Simulation summary

| Formula | Space group | System | Theory | Calculated minimum direct energy gap [eV] | experiment |
|---|---|---|---|---|---|
| Ge2N2O | Imm2 | (110) surface, 5.9 Å film | PBEsol+D3 | 1.962 | - |
| gallium(II) sulfide | R3m | - | PBE+D4 | 1.538 | GaS (hexagonal layered, P63/mmc): smallest direct gap 3.1 eV |
| zinc-blende ZnS | F-43m | (110) surface, 3.8 Å film | GLLB-SC | 4.996 | bulk ZnS (β, F-43m): band gap 3.6 eV (0 K) |
| Al3PAs2 | P3m1 | (11-20) surface, 6.0 Å film | HSE06 hybrid DFT | 1.090 | - |